V$_3$B$_4$(110) [Immm] deposited on CdTe(100) [F$\bar{4}$3m] by r2SCAN+rVV10 with HSE06 band edges (remark: this method failed a lab check: a barrier's change between two metals on one substrate) → Schottky barrier Φ$_n$ 0.28 eV, Schottky barrier Φ$_p$ 1.01 eV
Ag$_3$Sn(100) [Pmmn] deposited on LiO(0001) [P6$_3$/mmc] by r2SCAN+rVV10 with HSE06 band edges (remark: this method failed a lab check: a barrier's change between two metals on one substrate) → Schottky barrier Φ$_n$ 3.22 eV, Schottky barrier Φ$_p$ 1.14 eV
ThGe(100) [Fm$\bar{3}$m] deposited on CaMg$_2$Sb$_2$(10$\bar{1}$1) [P$\bar{3}$m1] by r2SCAN+rVV10 with HSE06 band edges (remark: this method failed a lab check: a barrier's change between two metals on one substrate) → Schottky barrier Φ$_n$ 0.72 eV, Schottky barrier Φ$_p$ 0.45 eV
O-terminated diamond(111) covered by YSi by r2SCAN with HSE06 band edges (remark: this method failed its lab check) → Schottky barrier Φ$_n$ 2.69 eV, Schottky barrier Φ$_p$ 2.60 eV
Cu(111) coating on LaScO$_3$(001) by r2SCAN+rVV10 with HSE06 band edges → Schottky barrier Φ$_n$ 2.35 eV
InGaAs$_2$(110) covered by HfW$_2$ by r2SCAN with HSE06 band edges (remark: this method failed its lab check) → Schottky barrier Φ$_n$ -0.35 eV, Schottky barrier Φ$_p$ 0.87 eV
TiN(100) [Fm$\bar{3}$m] deposited on YAlO$_3$(001) [Pnma] by r2SCAN+rVV10 with HSE06 band edges (remark: this method failed a lab check: a barrier's change between two metals on one substrate) → Schottky barrier Φ$_n$ 2.75 eV, Schottky barrier Φ$_p$ 4.61 eV
amorphous Hf2Sc2O7 on monolayer WSe2 by r2SCAN with hybrid band edges (remark: a learned potential made the glass; this method failed its lab check) → conduction band offset (Hf$_2$Sc$_2$O$_7$ minus WSe$_2$) 2.032 eV, valence band offset (barrier for holes from WSe$_2$ into Hf$_2$Sc$_2$O$_7$) 2.284 eV